Simulation summary

ordered HgGe0.5Si0.5As2 [I-4, #82], +1% [001] uniaxial strain
functional: PBEsol
energy relative to the unstrained structure: 0.373 meV per atom
σ_uniaxial (tensile > 0): 0.494 GPa

AgCd2AlTe4 [I-42m], at 4.5 GPa
functional: r2SCAN
volume per atom: 30 A^3/atom